Crystal	Symmetry	Method	Longitudinal sound speed in the polycrystalline material [km s⁻¹]	Polycrystalline transverse sound velocity [km s⁻¹]	Debye characteristic temperature from elastic data [K]
Al4In4N2As3P3	Cm	PET-MAD-S 1.6 (machine-learned potential)	5.297	2.873	346.3